Task: estimate the DFT-HSE06 result for hexagonal NTi3Zn (space group P63/mmc, No. 194).
Answer: lowest q = 0 optical phonon frequency ν_opt (minus sign if imaginary) 144.2 cm-1